We ran PBE+U on BaMn4O6 [#115] and found that its lattice parameter along the a axis is 4.113 angstrom and its cell length c is 16.21 angstrom.
When RuPdZnPb [#99] is calculated with DFT-PBEsol, the electronic density of states near the Fermi level (within about 0.2 eV) is 0.431 states/eV per atom and the average Fermi velocity is 4.786 10⁵ m/s.